Simulation summary

DFT-PBEsol predicts that rhombohedral Na2SiSeO6 (R3, #146) has a volume per atom of 10.7 Å3/atom.